Simulation summary

rhombohedral FeF3 | r2SCAN | volumetric mass density: 3.65 g/cc | E_hull (compound itself excluded from the hull): -258 meV per atom | cohesive energy: 4.45 eV/atom [measured: density = 3.52 g/cm³ (293 K), cohesive energy = 4.25 eV per atom (heats of formation)]
Mg4CdSe5 (space group Cmc21) | r2SCAN | compression modulus: 50 GPa
Cu2ZrTe3 (space group C2/m) | r2SCAN | average Te 3d5/2 screening shift: 0.78 eV
Ta3Sb (space group Pm-3n) | the Boltzmann equation for a metal (on r2SCAN's electron-phonon coupling, with PBEsol's spin-orbit correction) | electron mean free path λ at 300 K (r2SCAN, with any SOC correction): 5.0 nm | phonon contribution to the electrical resistivity at 300 K at the r2SCAN level, with any spin-orbit coupling (SOC) correction included: 100.42 micro-ohm cm | 300 K resistivity of 8-nm-wide square nanowires from r2SCAN, corrected for spin-orbit interaction where applicable: 135.0 micro-ohm cm | r2SCAN Drude scattering time τ of electrons at 300 K, including any SOC correction: 14.1 fs | resistivity anisotropy ρ_max/ρ_min (r2SCAN, with any spin-orbit correction): 1.00 | electrical resistivity due to phonon scattering at 300 K in the direction of highest conductivity (r²SCAN plus any spin-orbit coupling correction): 100.42 micro-ohm cm
Ta5Ge3 (space group I4/mcm) | r2SCAN | room-temperature resistivity: 32.4 micro-ohm cm [measured: resistivity = 159.9 μΩ cm (α, 298 K)]
BaSbTe3 (space group P212121) | HSE06 | calculated E_g (direct): 0.84 eV
Sc3MoN4 (space group I-43m) | HSEsol | net spin moment: 0.00 Bohr magnetons per atom
BiSb2Te3 (space group P-3m1) | r2SCAN+rVV10 (remark: only rough, in a semimetal) | second-largest principal plasma energy ħω_p as a fraction of the largest: 1
MnInAlS4 (space group Pnma) | derived from Berry phases for the Born charges (r2SCAN) | average Born effective charge of In: 3.96 e
Zn2MoO4(TeO3) (space group P21) | Boltzmann equation in r2SCAN | wave-like tunneling fraction of the lattice thermal conductivity at 300 K from the Boltzmann transport equation with r2SCAN: 25.58 % | r2SCAN anisotropy ratio (max/min) of the lattice thermal conductivity κ_L at 300 K: 1.29 | lattice thermal conductivity along the least conductive direction at 300 K (r2SCAN): 1.31 W/mK | r2SCAN average phonon linewidth-to-frequency ratio at 300 K: 4.3 % | directionally averaged lattice thermal conductivity κ_L at 300 K from the r2SCAN phonon BTE: 1.45 W/mK
Na3Cu2FeO6 (space group C2/m) | r2SCAN+U | volumetric mass density: 4.57 g/cc | E_hull (compound itself excluded from the hull): 58 meV per atom
AgCuCdSiSe4 (space group I-4) | HSE06+D3 | calculated band-gap energy: 1.54 eV